{"formula": "C₁₈H₁₈N₂", "sg": "P-1, no. 2", "xc": "r²SCAN+rVV10", "elastic constant (C45) [GPa]": -1.5, "elastic constant (C46) [GPa]": -2.4, "elastic constant (C56) [GPa]": 0.8}
{"formula": "MoPd₃Pt₄", "sg": "I4/mmm, no. 139", "xc": "r2SCAN", "elastic constant (C11) [GPa]": 325, "elastic constant (C12) [GPa]": 200, "elastic constant (C13) [GPa]": 197, "elastic constant (C33) [GPa]": 311, "elastic constant (C44) [GPa]": 99.9, "elastic constant (C66) [GPa]": 127}
{"formula": "Cu₂AgAu₂Ga₂", "sg": "C2/m, no. 12", "xc": "r2SCAN", "elastic constant (C44) [GPa]": 39.3, "elastic constant (C55) [GPa]": 36.1, "elastic constant (C66) [GPa]": 37.0, "elastic constant (C15) [GPa]": 5.6, "elastic constant (C25) [GPa]": 8.7, "elastic constant (C35) [GPa]": -12.6}
{"formula": "BaVO₂(SeO₃)F", "sg": "Pbca, no. 61", "xc": "r2SCAN", "elastic constant (C44) [GPa]": 27.1, "elastic constant (C55) [GPa]": 27.8, "elastic constant (C66) [GPa]": 23.7}
{"formula": "NiMn₂V₃(PO₄)₆", "sg": "R3, no. 146", "xc": "r²SCAN+U", "elastic constant (C11) [GPa]": 229, "elastic constant (C12) [GPa]": 95.2, "elastic constant (C13) [GPa]": 90.6, "elastic constant (C33) [GPa]": 211, "elastic constant (C44) [GPa]": 45.0, "elastic constant (C14) [GPa]": -1.8}
{"formula": "Ti₂MnPd₉", "sg": "P4/mmm, no. 123", "xc": "r2SCAN", "elastic constant (C11) [GPa]": 239, "elastic constant (C12) [GPa]": 155, "elastic constant (C13) [GPa]": 151, "elastic constant (C33) [GPa]": 237, "elastic constant (C44) [GPa]": 105, "elastic constant (C66) [GPa]": 110}
{"formula": "Ca₂Ru₂Al", "sg": "Immm, no. 71", "xc": "r2SCAN", "elastic constant (C44) [GPa]": 31.5, "elastic constant (C55) [GPa]": 32.3, "elastic constant (C66) [GPa]": 45.2}
{"formula": "PaOBr₃", "sg": "C2/m, no. 12", "xc": "r²SCAN+rVV10", "elastic constant (C46) [GPa]": 2.2}
{"formula": "La₃ZnSi", "sg": "P-1, no. 2", "xc": "r2SCAN", "elastic constant (C11) [GPa]": 59.7, "elastic constant (C12) [GPa]": 30.1, "elastic constant (C13) [GPa]": 29.9, "elastic constant (C22) [GPa]": 46.4, "elastic constant (C23) [GPa]": 32.0, "elastic constant (C33) [GPa]": 62.6}
{"formula": "Co₈Pt₃", "sg": "C2/m, no. 12", "xc": "r2SCAN", "elastic constant (C11) [GPa]": 329, "elastic constant (C12) [GPa]": 193, "elastic constant (C13) [GPa]": 143, "elastic constant (C22) [GPa]": 264, "elastic constant (C23) [GPa]": 183, "elastic constant (C33) [GPa]": 335}
{"formula": "TiTaMoRh", "sg": "F-43m, no. 216", "xc": "r2SCAN", "elastic constant (C11) [GPa]": 426, "elastic constant (C12) [GPa]": 128, "elastic constant (C44) [GPa]": 82.0}
{"formula": "C₁₄H₁₀N₆", "sg": "P-1, no. 2", "xc": "r²SCAN+rVV10", "elastic constant (C45) [GPa]": 1.1, "elastic constant (C46) [GPa]": -2.7, "elastic constant (C56) [GPa]": 0.2}
{"formula": "ZnSi₆₄", "sg": "P-43m, no. 215", "xc": "r2SCAN", "elastic constant (C11) [GPa]": 154, "elastic constant (C12) [GPa]": 64.6, "elastic constant (C44) [GPa]": 70.0}
{"formula": "Ti₂Rh₂Au", "sg": "P4/mbm, no. 127", "xc": "r2SCAN", "elastic constant (C11) [GPa]": 262, "elastic constant (C12) [GPa]": 187, "elastic constant (C13) [GPa]": 120, "elastic constant (C33) [GPa]": 312, "elastic constant (C44) [GPa]": 54.5, "elastic constant (C66) [GPa]": 70.8}
{"formula": "Sr₃WO₆", "sg": "C2/m, no. 12", "xc": "r2SCAN", "elastic constant (C44) [GPa]": 64.6, "elastic constant (C55) [GPa]": 57.3, "elastic constant (C66) [GPa]": 11.8, "elastic constant (C15) [GPa]": 5.7, "elastic constant (C25) [GPa]": -11.0, "elastic constant (C35) [GPa]": -26.1}
{"formula": "C₇H₈BrCuNO", "sg": "P-1, no. 2", "xc": "r²SCAN+rVV10", "elastic constant (C44) [GPa]": 8.8, "elastic constant (C55) [GPa]": 4.5, "elastic constant (C66) [GPa]": 3.7, "elastic constant (C14) [GPa]": 0.9, "elastic constant (C15) [GPa]": -0.6, "elastic constant (C16) [GPa]": 0.6}